DFT results

LDA run on TiTaNbMo3 (space group Cmm2) finished: N(E) within ~0.2 eV of EF = 0.894 states/eV per atom
GGA-PBEsol run on Co3Se4 (tricobalt tetraselenide), (001) surface slab, ca. 11 Å thick, outermost selenium exchanged for sulfur finished: N(E) within ~0.2 eV of EF = 0.925 states/eV per atom
rev-vdW-DF2 run on NiCo (space group Fd-3m), (001) surface plane, 3.5 Å thick film finished: N(E) within ~0.2 eV of EF = 1.356 states/eV per atom, spin polarization around the Fermi energy = -75.16 %, maximum site-projected spin moment = 1.803 μB
MS2 run on PtZrGe2 (space group Pmn2_1), (100) surface plane, 8.2 Å thick film finished: N(E) within ~0.2 eV of EF = 0.506 states/eV per atom